Simulation summary

formula; symmetry; method; calculated largest energy gap near the Fermi level [eV]; calculated energy separation between the highest filled and lowest empty states [eV]
orthorhombic CaGe₂O₅; Pbam; M06; 5.617; 5.617